| formula | space group | method | remark | formation enthalpy [eV/atom] | expt. |
|---|---|---|---|---|---|
| tetragonal Fe<sub>3</sub>CoSn<sub>8</sub> | P422 | BEEF-vdW | not the ground state | 0.05 | - |
| α-PbO2-type GeO<sub>2</sub> | - | MACE-MPA-0 (machine-learned potential) | - | -1.75 | GeO2 (phase not stated): formation enthalpy = -580 kJ/mol (298 K) |
| cubic MoSi | Pm-3m | TM | - | -0.24 | - |
| MgCeCo2P2 | P-3m1 | DFT (PBEsol) | - | -0.82 | - |
| hexagonal TiCu<sub>3</sub> | P6<sub>3</sub>/mmc | DFT (PBEsol) | - | -0.03 | - |
| orthorhombic Zr<sub>4</sub>PbGe | Imma | rSCAN | doubtful: it includes the strain energy of another functional's geometry | -0.48 | - |
| monoclinic TiCr<sub>5</sub> | C2/m | BLYP | - | 0.01 | - |
| CaRhZn2 | R3m | WC | - | -0.34 | - |
| orthorhombic GaAl<sub>3</sub>AsSb<sub>3</sub> | Amm2 | DFT (PBEsol) | - | -0.15 | - |
| monoclinic AlInSiS | Cc | PET-MAD-S 1.6 (machine-learned potential) | - | -0.34 | - |
| LiNaAl2S4 | I-4 | PET-MAD-S 1.6 (machine-learned potential) | - | -1.46 | - |
| In2Ga3As4Sb | R3m | r2SCAN meta-GGA | - | -0.35 | - |
| orthorhombic Sn<sub>3</sub>Ge<sub>2</sub> | Imm2 | PET-OMat-S (machine-learned potential) | - | 0.05 | - |
| monoclinic CuAl<sub>2</sub>Se<sub>3</sub>Br | Cm | r2SCAN meta-GGA | - | -0.92 | - |
| monoclinic Ga<sub>3</sub>SbS<sub>3</sub> | Cm | HSE06 hybrid DFT | - | -0.57 | - |
| tetragonal Ru<sub>4</sub>PtAl<sub>5</sub> | P4/mmm | optB88-vdW | doubtful: it includes the strain energy of another functional's geometry | -0.72 | - |
| SrGaSi | Pmmm | optB88-vdW | - | -0.49 | - |
| orthorhombic AgHg<sub>2</sub>InTe<sub>2</sub>Se<sub>2</sub> | Fmm2 | MS0 | - | -0.29 | - |
| tetragonal Y<sub>2</sub>AsN | P4/mmm | HSE06 hybrid DFT | - | -1.33 | - |
| cubic HfPdAuGa | F-43m | vdW-DF2 | - | -0.43 | - |
| tetragonal Na<sub>2</sub>GaAlO<sub>4</sub> | I-4 | r2SCAN meta-GGA | - | -2.47 | - |
| orthorhombic V<sub>6</sub>B<sub>3</sub>C | Amm2 | MACE-MPA-0 (machine-learned potential) | - | -0.62 | - |
| monoclinic Ga<sub>3</sub>Al<sub>2</sub>N<sub>4</sub>P | Cm | DFT (PBEsol) | - | -0.75 | - |
| orthorhombic Rb<sub>3</sub>K<sub>3</sub>OTe<sub>2</sub> | Fmm2 | HSE06 hybrid DFT | - | -1.06 | - |
| trigonal ZrNb<sub>3</sub>C<sub>2</sub>P<sub>2</sub> | P3m1 | r2SCAN+SOC | doubtful: it includes the strain energy of another functional's geometry | -1.02 | - |
| trigonal YSc<sub>2</sub>S<sub>3</sub> | P-3m1 | DFT-LDA | doubtful: it includes the strain energy of another functional's geometry | -2.19 | - |
| K4BaSnSe2Te2 | #6 | DFT (PBEsol) | - | -1.00 | - |
| monoclinic ZrTa<sub>2</sub>MoSi<sub>2</sub> | Cm | DFT (PBEsol) | - | -0.57 | - |
| monoclinic GaIn<sub>3</sub>As<sub>2</sub>BiSb | Cm | PET-OMat-S (machine-learned potential) | - | -0.13 | - |
| hexagonal RbKNaP | P6<sub>3</sub>mc | rSCAN | - | -0.35 | - |
| monoclinic In<sub>3</sub>YSb<sub>2</sub>Te<sub>6</sub> | Cm | rMS-RPBEl | doubtful: it includes the strain energy of another functional's geometry | -0.41 | - |
| rhombohedral HgPbF<sub>6</sub> | R-3 | DFT-LDA | doubtful: it includes the strain energy of another functional's geometry | -1.88 | - |